DFT results

[DFT-PBE] SiWO5 (Pm) (remark: doubtful): hole mass (harmonic mean over directions) = 3.673 m_e
[LDA (VWN)] HfPtS4 (P2/m): hole mass (harmonic mean over directions) = 0.554 m_e
[SCAN] SiO2 (P6_222) (remark: doubtful): hole mass (harmonic mean over directions) = 2.780 m_e
[vdW-DF] ordered Mg0.75Cd0.25F2 (Cmmm), +4.5% [100] uniaxial strain (remark: doubtful): hole mass (harmonic mean over directions) = 1.711 m_e
[rSCAN] Ba3WO6 (R-3) (remark: doubtful): hole mass (harmonic mean over directions) = 3.741 m_e
[DFT-PBEsol] Ga2AlSb3 (P3m1) (remark: doubtful: the gap is so narrow that the bands may be inverted): hole mass (harmonic mean over directions) = 0.050 m_e
[DFT-PBEsol] sulvanite-type Cu3TaSe4, +0.8% [111] uniaxial strain: hole mass (harmonic mean over directions) = 0.586 m_e, energy relative to the unstrained cell = 0.231 meV/atom, uniaxial stress, positive in tension = 0.413 GPa
[LDA+SOC] SnMgS2 (I4mm): hole mass (harmonic mean over directions) = 0.321 m_e
[DFT (LDA)] SnPN3 (Amm2): hole mass (harmonic mean over directions) = 0.978 m_e
[DFT-PBE] Na3AgS2 (Ibam), biaxial ε∥ = +1%, (001) plane (remark: doubtful): hole mass (harmonic mean over directions) = 1.257 m_e
[rev-vdW-DF2] ScBN2 (P3m1), constrained to the AlBN2 lattice (remark: doubtful): hole mass (harmonic mean over directions) = 1.166 m_e
[DFT (LDA)] In2GaAlO6 (Cm): hole mass (harmonic mean over directions) = 3.071 m_e
[DFT-PBEsol] Li2MgI4 (P-42m): hole mass (harmonic mean over directions) = 0.783 m_e
[PBE+U] BaSrTi2O6 (R3m), biaxial ε∥ = -2%, (0001) plane: hole mass (harmonic mean over directions) = 1.128 m_e
[PBE+D3] ordered Sn0.25Si0.75O2 (Immm): hole mass (harmonic mean over directions) = 1.460 m_e
[DFT-PBE] Zn4Sn2SiGeN8 (P1), biaxial ε∥ = -1%, (001) plane: hole mass (harmonic mean over directions) = 0.444 m_e, energy relative to the unstrained cell = 2.454 meV/atom, mean in-plane stress, positive in tension = -3.034 GPa
[DFT-PBEsol] BaSrZr2O6 (P4/mmm), +3.6% biaxial strain in (001), no Poisson relaxation (remark: doubtful): hole mass (harmonic mean over directions) = 1.314 m_e
[DFT-PBEsol] SnGe2N4 (Imma), biaxial ε∥ = +1%, (001) plane: hole mass (harmonic mean over directions) = 0.706 m_e, energy relative to the unstrained cell = 2.360 meV/atom, mean in-plane stress, positive in tension = 3.378 GPa
[r2SCAN+rVV10] ordered Ga0.8Al0.2As (R3m), constrained to the Ga4AlP5 lattice: hole mass (harmonic mean over directions) = 0.181 m_e
[vdW-DF2] Mg2Zn3O5 (R3m), at 6 GPa: hole mass (harmonic mean over directions) = 0.868 m_e
[DFT-PBE] Ba2HfZrO6 (Fm-3m), -3% biaxial strain in the (001) plane: hole mass (harmonic mean over directions) = 1.147 m_e
[DFT-PBE] spinel MgRh2O4 (Fd-3m): hole mass (harmonic mean over directions) = 2.979 m_e
[DFT-PBE] Sc5Ga2N7 (R-3m): hole mass (harmonic mean over directions) = 0.604 m_e
[r2SCAN+D3(BJ)] Na2CuBr3 (P-3m1): hole mass (harmonic mean over directions) = 2.178 m_e